formula	theory	remark	electron Schottky barrier [eV]	hole Schottky barrier [eV]
NiSi in contact with GaAs(110)	r2SCAN with HSE06 band edges	this method failed a lab check: a barrier's change between two contacts on one III–V crystal; this method failed a lab check: a barrier's change between two nitrides or other such compounds on Si or Ge	0.596	0.629